Simulation summary

PBEsol on HSE06 bands + spin-orbit coupling run on zincite (zinc oxide), sheared by +1.8% between the [1-100] and [11-20] axes finished: spherically averaged electron mobility μn (300 K) = 340.3 cm² V⁻¹ s⁻¹ [measured: unstrained ZnO (wurtzite, P63mc): electron mobility 200 cm²/(V s) (bulk)]
SOGGA11-X run on SrAgO2 (C2/m), -1.2% uniaxial strain along [001] finished: computed minimum vertical band gap = 3.430 eV
DFT-r2SCAN run on Sn2CGe (P6_3mc), -3.6% biaxial strain parallel to (10-10), zero out-of-plane strain finished: computed band gap = 0.00 eV
DFT-r2SCAN run on CaAg2Ge (R-3m) finished: formation energy = -0.19 eV/atom
PET-OMat-S (machine-learned potential) run on RbMoSeO6 (P312), +1% uniaxial strain along [11-20] finished: strain-induced change in total energy = 0.328 meV/atom, longitudinal stress in uniaxial tension (+) or compression (−) = 0.726 GPa
rigid-ion Morse (force field) run on Sr4SiGeO8 (F222) finished: G_VRH = 25.93 GPa, Young's modulus (Voigt–Reuss–Hill average) = 68.98 GPa, highest Γ-point phonon frequency of the simulation cell = 880.0 cm^-1, VRH Poisson's ratio = 0.330, longitudinal sound velocity vl (polycrystalline) = 4.905 km s⁻¹, polycrystalline transverse sound velocity = 2.469 km s⁻¹
r2SCAN+D3(BJ) run on BiInS3 (Cmc2_1) finished: volume = 26.7 Å³/atom
DFT-PBEsol run on Cd2Hg4Te3SSe2 (P1) finished: formation energy = -0.27 eV/atom
DFT-HSE06 run on BaAg2O2 (I4_1/amd) finished: mass per unit volume = 6.787 g/cm3, average nearest-neighbor distance = 2.173 angstrom, a = 5.930 angstrom, unit cell dimension c = 10.72 angstrom, average bond length from Ag to its 2 closest atoms = 2.074 angstrom
LAK run on Hf4CuGeN2 (P-6m2) (remark: doubtful: it includes the strain energy of another functional's geometry) finished: formation energy = -0.98 eV/atom
DD-RSH-CAM run on GaSF (R3m) finished: computed band gap = 5.76 eV
r2SCAN+D4 run on CaBi2S4 (C2/m) finished: electron effective mass m* = 0.34 m₀